GaP on Si(001) with Sb incorporated on Si sites at the interface, 1.69×10¹⁴/cm²; r2SCAN meta-GGA; energy on the substitutional site in the interior of Si relative to the main interface site -0.03 eV; energy at the substitutional site in the seventh Si atomic layer relative to the main interface site -0.02 eV; solute energy relative to the main interface site (Si site, third atomic layer on the Si side) 0.04 eV; solute energy relative to the main interface site (Si site, second atomic layer on the Si side) 0.00 eV; E(Si site, 1st atomic layer of Si) − E(main interface site) 0.55 eV